{"formula": "HfSb2", "sg": "P4/nmm", "case": "neutral Sb-on-Hf antisite, 24-atom cell", "xc": "HISS", "DOS within ~0.4 eV of E_F [states/eV per atom]": 0.297}
{"formula": "magnesium manganese iodide (Mg2MnI6)", "sg": "No. 162", "case": "2D sheet, number of layers: 2", "xc": "r2SCAN", "valence band maximum below the vacuum level [eV]": 6.20}
{"formula": "Sc4As3Te", "sg": "No. 65", "case": "I-for-Te substitution, 1 out of 4", "xc": "OFR2", "DOS within ~0.4 eV of E_F [states/eV per atom]": 0.343}
{"formula": "zirconium titanium oxide (Zr6Ti12O)", "sg": "No. 166", "xc": "PBEsol", "remark": "without LO-TO splitting", "top zone-centre optical mode [cm^-1]": 500}